β-silicon nitride, C-P pair (CN–PSi), charge 0, C1 symmetry, local vibrational mode: the 2nd highest of 2, mostly of atoms other than the defect's P and C, in a phonon gap
functional: HSE06 at r2SCAN's lattice
remark: its lab check passed, but had no case like this
harmonic wavenumber: 829 cm-1

Si(100)-(2×1)-H phase with all dimers doubly occupied as H–Si–Si–H, gain peak (mostly the antisymmetric deformation of CH3 bonded to C) in the infrared difference spectrum (after less before, reacting groups only, field normal to the surface, 20 cm-1 line width) of the step Si-H* + Si(nPr)(OMe)3 → Si-Si(nPr)(OMe)2* + MeOH, lateral cell size 1.2 nm²
functional: r2SCAN+rVV10
remark: the product may have lower forms
harmonic wavenumber: 1482 cm-1

Q³ α-cristobalite SiO₂(101) surface (4.9 SiOH nm⁻²), band of the bend of CH bonded to two C and Hf (the 5th highest in wavenumber of 5 such; 2 modes per cell) at the reacting site after the step O-H* + Hf(MeCp)2Me(OMe) → O-Hf(MeCp)2(OMe)* + CH4, lateral cell size 1.6 nm²
functional: r2SCAN+rVV10
remark: such values missed their lab check in r2SCAN+rVV10; the product may have lower forms
harmonic wavenumber (intensity-weighted mean): 809 cm-1
harmonic wavenumber with D in place of H: 624 cm-1

baddeleyite-type hafnia, C-Lu pair (CO–LuHf), charge +3, at a 3-fold site of O, C1 symmetry, local vibrational mode: the 2nd highest of 3, an asymmetric O-C-O stretch
functional: RPBE at r2SCAN's lattice
remark: its lab check passed, but had no case like this; the structure may be metastable in r2SCAN
harmonic wavenumber: 1133 cm-1